First-principles data

chalcopyrite SnCdAs2 | HSE | magnetic moment 0.00 μB/atom
PdNiY3 in C2/m | r²SCAN | magnetic moment 0.09 μB/atom